DFT results

Calculations on the reaction O-Hf(C5H5)(OH)2* + H2O → O-Hf(OH)3* + CpH (co-reactant's ligand exchange; following O-H* + HfCp(NMe2)3 → O-Hf(C5H5)(NMe2)2* + HNMe2 and then O-Hf(C5H5)(NMe2)2* + H2O → O-Hf(C5H5)(NMe2)(OH)* + HNMe2 and then O-Hf(C5H5)(NMe2)(OH)* + H2O → O-Hf(C5H5)(OH)2* + HNMe2; the grafted Hf is bonded to one O of the surface) on α-cristobalite SiO2(101) with 4.9 Q3 silanols (single Si-OH) per nm² (1.63 nm² supercell) with r2SCAN+rVV10 yield a Hf-O internuclear distance across the new bond in the optimized product structure of 1.91 Å.
With r2SCAN+rVV10, we obtain for the reaction Hf(MeCp)2Me(OMe) → Hf(MeCp)2(OMe)* + Me* (Hf(MeCp)2Me(OMe) = methoxo(methyl)bis(methylcyclopentadienyl)hafnium) on amorphous Al2O3 with no terminating surface groups (surface cell area 1.11 nm²) (remark: one patch of a glass that a learned potential made) a length of the Hf-O bond created by the reaction, measured in the product of 2.02 Å and a length of the C-Al bond created by the reaction, measured in the product of 1.99 Å.
With r2SCAN+rVV10, we obtain for the reaction OH* + HCOOH → O2CH* + H2O on amorphous HfO2 with 6.7 OH per nm² (1.19 nm² cell) (remark: one patch of a glass that a learned potential made) a length of the Hf-O bond created by the reaction, measured in the product of 2.08 Å.
With r2SCAN+rVV10, we obtain for the reaction O-H* + HfI4 → O-HfI3* + HI on amorphous TiO2 with 4.1 OH per nm² (1.46 nm² cell) (remark: one patch of a glass that a learned potential made) a length of the Hf-O bond created by the reaction, measured in the product of 2.11 Å.